According to self-consistent phonons (a learned potential corrected by r²SCAN, on DFT's structure as the potential relaxed it when warm), nadorite (PbSbO₂Cl) has an anharmonicity measure σ at 300 K from SCPH with an r2SCAN-corrected potential of 0.28.